formula, space group, theory, remark, average Fermi velocity [10⁵ m/s]
SrPtBi₂, Cmmm, HSE06, doubtful, 5.642